MnCuRbTe₂ (space group I4̄m2, No. 119) | DFT (r2SCAN) | m_e*: 1.16 m_e
sodium niobium oxide (space group P4mm, No. 99), [001]–[110] shear strain: +5.4% | DFT-LDA | m_e*: 0.46 m_e
Kr (space group P63/mmc), at 2 GPa | MS-B86bl | m_e*: 0.44 m_e [experiment: Kr (solid, Fm-3m) at ambient pressure: electron mass = 0.5 m_e (from Wannier series of methyl iodide impurity, impurity absorption spectra)]
YLiCs₂I₆ (space group Fm3̄m, No. 225), ε_[110] = +1%, uniaxial | DFT (PBEsol) | m_e*: 0.83 m_e
iron trigallide (space group P4₂/mnm, No. 136), ε_[100] = +1.5%, uniaxial | GLLB-SC | m_e*: 1.11 m_e
Bi3NbO7 (space group C2221) | mBEEF | m_e*: 0.66 m_e
ZrAg₂MgSe₄ (space group I4̄, No. 82), +3.6% equibiaxial strain in (001), other strain components zero | DFT (PBEsol) | m_e*: 0.69 m_e
ordered Ga₀.₆₂₅Al₀.₃₇₅As (space group Amm2, No. 38) | DFT (PBEsol) | m_e*: 0.06 m_e
CuC2N3 (space group Cmcm) | PBEsol+D3(BJ) | m_e*: 0.45 m_e
GaBi₂S₄Cl (space group C2/m, No. 12), pressure: 1.5 GPa | mBEEF | m_e*: 0.38 m_e
C₅₁H₃₃Cl₃O₄S₄ (space group P1, No. 1) | r2SCAN+D3(BJ) (remark: doubtful: the cell isn't fully relaxed) | m_e*: 5.72 m_e
indium sulphide (space group Cc, No. 9), ε_[010] = -3%, uniaxial | DFT (r2SCAN) | m_e*: 0.24 m_e